Calculated properties

Formula, Symmetry, Case, Theory, Surface energy [J m⁻²]
LiAsF6, R-3, (11-26) surface, r2SCAN, 0.22